A free-standing 2D crystal of LiO4Br (on the lattice of LiO4I) was studied in GGA-PBEsol, where its electron affinity equals 4.9 eV.